Computed values

transition state of the gas-phase protolysis WH2Cp2 + HCOOH → WH(HCOO)Cp2 + H2, singlet path by ωB97X-D3(BJ) -> W-H distance (breaking bond) 2.31 Å, W-H Mayer bond order (breaking bond) 0.20, H-O distance (breaking bond) 1.84 Å, H-O Mayer bond order (breaking bond) 0.00, W-O distance (forming bond) 2.78 Å, W-O Mayer bond order (forming bond) 0.27
a-InGaZnO₄ cooled at a rate of 270 × 10¹² K/s, H atom (of a hydroxyl; nearest O at 0.983 and 1.66 Å; its O has Zn at 1.86 Å (which has 3 O), Zn at 1.96 Å (5 O)) at interstitial H (charge +1; as a hydroxyl; nearest metals Zn at 2.3 Å, Zn at 2.4 Å, Ga at 2.5 Å, Ga at 2.8 Å and In at 3.2 Å) by r2SCAN (remark: such values missed their lab check, which had only other elements; a learned potential made the glass) -> quadrupole coupling C_Q of ²H 0.231 MHz, field-gradient asymmetry η 0.11
Si(100)-(2×1), with one H on each dimer atom versus methylated amorphous SiO2 (a model of SiOCH), with 2.8 Si-CH3 and 1.4 OH per nm², initial uptake of Si2Cl6 with no inhibitor, precursor at 10 Pa by transition-state theory on r2SCAN+rVV10 (no better than guessing on published processes) (remark: this method missed its lab check on sticking probabilities; first steps on ideal surfaces, not a film's selectivity; one patch of a glass that a learned potential made; the limits are for a further step that takes 1 s or no time; the slab may have a lower form; this approach missed its lab check on selectivity) -> lower limit of log10 of the uptake rate on H-terminated Si over that on SiOCH (250 °C) -9.5, lower limit of log10 of the uptake rate on H-terminated Si over that on SiOCH (400 °C) -7.1, lower limit of log10 of the uptake rate on H-terminated Si over that on SiOCH (550 °C) -5.6, upper limit of log10 of the uptake rate on H-terminated Si over that on SiOCH (250 °C) -6.4, upper limit of log10 of the uptake rate on H-terminated Si over that on SiOCH (400 °C) -4.7, upper limit of log10 of the uptake rate on H-terminated Si over that on SiOCH (550 °C) -3.6
Mo(CO)₆(ads) on bare β-phase Mo₂N(001), coverage 0.69 per nm², intact by r2SCAN+rVV10 (remark: the surface is metastable, as it has a lower form; at best metastable, as a reacted form is lower in r2SCAN+rVV10) -> shortest bond from adsorbate Mo to surface Mo 2.88 Å, shortest bond from adsorbate O to surface Mo 2.12 Å, shortest bond from adsorbate C to surface Mo 2.10 Å, largest change in Mo-C bond length on adsorption 0.302 Å, largest change in C-O bond length on adsorption 0.210 Å
Ta(NH3)Br adsorbed on N-terminated ε-TaN(10-11) by RPBE//rev-vdW-DF2 (remark: the same calculation in rev-vdW-DF2 missed its lab check) -> formation energy (against Ta(s), HBr(g), NH3(g) and H2(g)) -1.95 eV
B at the coincidence interface of Mo(110) with Ta-terminated WC-type TaN(0001), one solute atom per 1.05 nm², matched at 15:14 surface cells, rotated by 0.4°, TaN strained by 1.4% and -0.7% by PBEsol (remark: the same calculation in r2SCAN missed its lab check; an idealized interface, with no sites tried inside the TaN) -> Rice-Wang change in the work of separation per solute atom (negative if embrittling) (solute on the Mo fracture surface) 0.26 eV
SiOCN glass (H atomic fraction 11%, model stoichiometry Si₄₀O₄₀N₁₈C₁₀H₁₄), one Ne atom, at one cell's lowest site, centred 2.57 Å from the nearest atom of the undisturbed glass, closest contact Ne to H 2.57 Å by r2SCAN on r2SCAN+rVV10 geometries (remark: not checked against measurements; the glass is a bond-switching model) -> solution energy (from the free gas, negative if bound) -0.06 eV
gas-phase reaction Ti(C5Me5)Et3 → Ti(C5Me5)HEt2 + C2H4 by PBE0-D3(BJ) -> magnitude of the transition state's imaginary frequency 94 cm-1, C-H distance in the transition state (breaking bond) 2.456 Å, Ti-C distance in the transition state (breaking bond) 3.303 Å, Ti-H distance in the transition state (forming bond) 1.724 Å
In-Zn-O in the amorphous phase (In:Zn at. ratio 5:1), O atom (bonded to 4 In; 2.79 Å from the defect) at interstitial H (charge -1; as H on metal; nearest metals In at 1.9 Å, In at 2.0 Å, In at 2.2 Å, In at 3.2 Å and Zn at 3.3 Å) by r2SCAN (remark: not checked against measurements; a learned potential made the glass; usually not the lowest form at this charge; without the cell's charged background, about 0.2 eV higher per unit of positive charge; with the core hole its sign may differ) -> initial-state O 1s binding-energy shift (relative to its element's mean in the defect-free film) 0.02 eV, initial-state O 1s binding-energy shift (relative to the same atom without the defect) -0.21 eV
α-cristobalite SiO2(101) with 4.9 NH2 per nm², reaction N-H* + AlMe3 → N-AlMe2* + CH4 (first ligand exchange), 1.63 nm² cell by r2SCAN+rVV10 (remark: the surface is metastable, as it has a lower form; charges from the smooth valence density) -> Bader charge of the reacting H atom at the transition state 0.35 e, Bader charge of the reacting Al atom at the transition state 2.32 e, Bader charge of the reacting C atom at the transition state -0.49 e
gas-phase ion-pair formation e⁻ + Cu(NEt2) → Cu⁻ + NEt2⁺ (rearranged) + e⁻ by ωB97M-V//ωB97X-D3(BJ) (remark: not checked against measurements) -> thermochemical threshold energy at 0 K 5.97 eV
a-HfO₂ (6.7 OH/nm²), reaction [C2H3O2]* + HfCl4 → Cl* + [C2H3O2]HfCl3* at a full inhibitor layer of acetic acid (bound by AcOH + OH* → C2H3O2* + H2O; 6.7 per nm²), less one molecule per cell,, 1.19 nm² cell by r2SCAN+rVV10 (remark: an unconfirmed saddle; one patch of a glass that a learned potential made) -> reacting Hf-O distance at the transition state (shorter of two) 2.29 Å, reacting Hf-O distance at the transition state (longer of two) 2.98 Å, reacting Cl-Hf distance at the transition state (shorter of two) 2.42 Å, reacting Cl-Hf distance at the transition state (longer of two) 2.84 Å
isolated Ru adatom at the B-type step of Ru(0001), triangular microfacet, with every third step-edge site occupied by Ge by transition-state theory on PBEsol (remark: the same calculation in r2SCAN+rVV10 missed its lab check on barriers; the adatom is metastable, as it's lower once it enters or rearranges the surface; functionals disagree on its spin; the added element's arrangement is assumed) -> rate per path of hopping on the terrace (25 °C) 0.0035 s⁻¹, rate per path of hopping on the terrace (100 °C) 3.6 s⁻¹, rate per path of hopping on the terrace (250 °C) 9900 s⁻¹, rate per path of hopping on the terrace (400 °C) 800000 s⁻¹
pristine (010) facet of Pnma NiSi (smallest lattice constant b), Si atom (bonded to 3 H, and to 2 Ni and Si of the surface) of intact adsorbed SiH3, coverage 0.89 per nm² by PBEsol ΔSCF on r2SCAN+rVV10 geometries (remark: not checked against measurements; the thin slab distorts; the surface is metastable, as it has a lower form; at best metastable, as a reacted form is lower) -> core-level Si 2p3/2 binding-energy shift (relative to Si bonded to 4 H in gaseous SiH4, after adding the adsorbate-free surface's work function) -2.20 eV
*CNH₂ → *CNH + *H on Al₃Ti(110) (Al-terminated) by RPBE//rev-vdW-DF2 -> activation barrier from the adsorbed reactant 1.18 eV
α-arsenic telluride, interstitial hydrogen atom by r2SCAN+rVV10 with HSE06 band edges (remark: a lower state may be missing; spin-orbit coupling matters here, and is left out; this method missed its lab check) -> transition level above valence band (+1/-1) 0.46 eV, transition level below conduction band (+1/-1) 0.30 eV
the gas-phase ion-pair formation e⁻ + GeCl4(NMe3) → GeCl4⁻ + NMe3⁺ + e⁻ by r2SCAN-D4//ωB97X-D3(BJ) (remark: not checked against measurements) -> thermochemical threshold energy at 0 K 5.63 eV
tantalum carbide (Fm3̄m, No. 225), randomly placed Si atoms on Ta sites, 12.0 per 100 lattice sites, or 24% of the Ta sites, atoms at rest, averaged over directions by PBEsol + Kubo-Greenwood (remark: not checked against measurements) -> residual resistivity 91.8 μΩ cm, residual resistivity per defect concentration 7.6 μΩ cm per % of sites
bulk crystalline scandium acetylacetonate [Sc(acac)3], molecular crystal, space group Pbca, 8 formula units per primitive cell, hypothetical packing copied from the V analogue by rev-vdW-DF2 (remark: this method missed its lab check on differences between like compounds; probably too high, as the crystal has no thermal expansion or disorder; a very soft mode may overstate the entropy and pressure) -> sublimation entropy at 298 K and 1 bar 290 J/(mol K)
adsorbate-free Ir(111), C atom (in C3H9AlN; bonded to 3 H and N; one of 3 alike) of reacted AlH3(NMe3) (split into C3H9AlN (on Ir) and 3 × H (on Ir)), coverage 0.98 per nm² by r2SCAN ΔSCF on r2SCAN+rVV10 geometries (remark: not checked against measurements; other products may be lower; the hole is probably overscreened in this small cell; a charge-transfer final state, so the main line may lie higher) -> core-level C 1s binding-energy shift (relative to C bonded to 3 H and N in gaseous AlH3(NMe3), after adding the adsorbate-free surface's work function) 1.16 eV, final-state (screening) part of the C 1s shift (relative to C bonded to 3 H and N in gaseous AlH3(NMe3), after adding the adsorbate-free surface's work function) -1.56 eV
a free-standing (110) film of 4 cation layers cut from polar orthorhombic (Pca21) ZrO2, polar axis c, bare by r2SCAN+rVV10 (remark: not checked against measurements) -> polar displacement in the film's middle as a share of the bulk's (along the bulk's direction) 79 %, polar displacement of the cations relative to the anions in the film's middle (in-plane magnitude) 0.228 Å, polar displacement of the cations relative to the anions in the film's middle (out-of-plane magnitude) 0.000 Å
reaction of Mo(acac)2* with H* to form Mo(acac)* and Hacac* on the Mo(321) surface, Hacac: acetylacetone (enol), acac: acetylacetonate by optB88-vdW//rev-vdW-DF2 (remark: the same calculation in rev-vdW-DF2 missed its lab check; a much lower path may exist; DFT didn't follow the whole path) -> activation barrier from the separately adsorbed reactants 2.57 eV
C (Fd-3m), interstitial H, charge 0, spin 1/2, about D3d symmetry, nucleus: C with 1 H at 1.13 Å and 3 C at 1.48 to 1.49 Å, with the most spin, mean of 2 alike by PBEsol on HSE06 geometries -> isotropic ¹³C hyperfine coupling a 92.6 MHz, axial ¹³C hyperfine coupling b (A∥ = a + 2b) 47.0 MHz, net spin on the atom (in its Voronoi cell) 0.305 electrons
Ga-Zn-O in the amorphous phase (Ga:Zn at. ratio 1:2), Zn atom (neighbours O at 2.00, 2.00, 2.02 and 2.36 Å; nearest metal Zn at 2.73 Å; 2.25 Å from the defect) with the most spin in its sphere at an O vacancy (charge +1; the missing O was bonded to 4 Zn; nearest metals Zn at 1.8 Å, Zn at 2.2 Å, Zn at 2.2 Å, Zn at 2.5 Å and Zn at 3.3 Å) by HSE06 on r2SCAN geometries (remark: a learned potential made the glass; it may ionize in a larger cell; this form is never the stable one in HSE06) -> net s spin on the atom (in its PAW sphere) 0.049 electrons, net p spin on the atom (in its PAW sphere) 0.026 electrons, net d spin on the atom (in its PAW sphere) 0.011 electrons